Computed values

With DFT-r2SCAN, we obtain for an H atom (neighbours Zn at 1.59 Å (which has 3 O), Zn at 1.68 Å (3 O), In at 2.40 Å (4 O); nearest O at 2.49 and 2.56 Å) at an O vacancy holding one H (charge -1; as H on metal; the missing O was bonded to 1 In and 3 Zn; nearest metals In at 1.7 Å, Zn at 1.9 Å, Zn at 2.0 Å, Zn at 2.2 Å and Zn at 3.1 Å) in amorphous In-Zn oxide (In:Zn = 1:3) (remark: such values missed their lab check, which had only other elements; a learned potential made the glass; it may ionize in a larger cell; metals trap two of the electrons, and in HSE06 such forms are almost never as stable as charge +1) a C_Q(²H) of 0.092 MHz and an EFG asymmetry parameter η of 0.20.

Calculations on an H atom (of a hydroxyl; nearest O at 0.970 and 2.24 Å; its O has In at 2.17 Å (which has 5 O), In at 2.33 Å (6 O), In at 2.34 Å (5 O)) at interstitial H (charge +1; as a hydroxyl; nearest metals In at 2.5 Å, In at 2.5 Å, In at 2.6 Å, In at 2.7 Å and In at 3.5 Å) in amorphous InZnO_x (In/Zn = 1/2) with LAK on r2SCAN geometries (remark: such values missed their lab check, which had only other elements; a learned potential made the glass; includes a lasting rearrangement of the glass) yield a C_Q(²H) of 0.286 MHz and an EFG asymmetry parameter η of 0.01.

Calculations on an H atom (of a hydroxyl; nearest O at 0.990 and 1.79 Å; its O has Zn at 1.98 Å (which has 4 O), Zn at 2.22 Å (5 O), In at 2.28 Å (6 O)) at interstitial H (charge -1; as a hydroxyl; nearest metals Zn at 2.1 Å, Zn at 2.4 Å, In at 2.7 Å, In at 2.8 Å and In at 2.9 Å) in amorphous InZnO_x (In/Zn = 2/1) with LAK on r2SCAN geometries (remark: such values missed their lab check, which had only other elements; a learned potential made the glass; it may ionize in a larger cell; metals trap two of the electrons, and in HSE06 such forms are almost never as stable as charge +1) yield a C_Q(²H) of 0.225 MHz and an EFG asymmetry parameter η of 0.08.

With DFT-r2SCAN, we obtain for an H atom (neighbours In at 1.85 Å (which has 5 O), In at 1.94 Å (6 O); nearest O at 2.44 and 2.57 Å) at interstitial H (charge -1; as H on metal; nearest metals In at 1.9 Å, In at 1.9 Å, Ga at 2.6 Å, In at 3.2 Å and Ga at 3.3 Å) in amorphous InGaO_x (In/Ga = 2/1) (remark: such values missed their lab check, which had only other elements; a learned potential made the glass; usually not the lowest form at this charge; includes a lasting rearrangement of the glass) a C_Q(²H) of 0.074 MHz and an EFG asymmetry parameter η of 0.07.

Calculations on an H atom (of a hydroxyl; nearest O at 0.972 and 1.94 Å; its O has Zn at 2.06 Å (which has 5 O), Zn at 2.14 Å (6 O), In at 2.18 Å (6 O)) at interstitial H (charge +1; as a hydroxyl; nearest metals Zn at 2.5 Å, Zn at 2.5 Å, Zn at 2.5 Å, In at 2.7 Å and In at 2.8 Å) in amorphous InZnO_x (In/Zn = 1/1) with HSE06 on r2SCAN geometries (remark: such values missed their lab check, which had only other elements; a learned potential made the glass; includes a lasting rearrangement of the glass) yield a C_Q(²H) of 0.270 MHz and an EFG asymmetry parameter η of 0.01.

With HSE06 on r2SCAN geometries, we obtain for an H atom (neighbours In at 1.86 Å (which has 3 O), In at 1.88 Å (5 O); nearest O at 2.56 and 2.66 Å) at an O vacancy with one H 2.3 Å away (charge -1; as H on metal; the missing O was bonded to 2 In and 2 Ga; the metals nearest to the vacant site are In at 1.8 Å, Ga at 2.2 Å, In at 2.4 Å, Ga at 2.4 Å and In at 2.8 Å) in amorphous In-Ga-Zn oxide (In:Ga:Zn = 3:2:1) (remark: such values missed their lab check, which had only other elements; a learned potential made the glass; metals trap two of the electrons, and in HSE06 such forms are almost never as stable as charge +1) a C_Q(²H) of 0.053 MHz and an EFG asymmetry parameter η of 0.56.

Calculations on an H atom (neighbours Ga at 1.53 Å (which has 3 O); nearest O at 2.59 and 2.81 Å) at an O vacancy with one H 2.5 Å away (charge -1; as H on metal; the missing O was bonded to 2 Ga and 1 Zn; the metals nearest to the vacant site are Ga at 1.4 Å, Zn at 1.6 Å, Ga at 2.9 Å, Ga at 3.4 Å and Zn at 3.4 Å) in amorphous In-Ga-Zn oxide (In:Ga:Zn = 2:3:1) with DFT-r2SCAN (remark: such values missed their lab check, which had only other elements; a learned potential made the glass; metals trap two of the electrons, and in HSE06 such forms are almost never as stable as charge +1) yield a C_Q(²H) of 0.083 MHz and an EFG asymmetry parameter η of 0.04.

With LAK on r2SCAN geometries, we obtain for an H atom (neighbours In at 1.90 Å (which has 4 O), In at 2.04 Å (5 O); nearest O at 2.57 and 2.64 Å) at interstitial H (charge -1; as H on metal; nearest metals In at 1.9 Å, In at 2.0 Å, In at 2.8 Å, In at 3.0 Å and In at 3.3 Å) in a-In2O3 (remark: such values missed their lab check, which had only other elements; a learned potential made the glass; usually not the lowest form at this charge) a C_Q(²H) of 0.058 MHz and an EFG asymmetry parameter η of 0.15.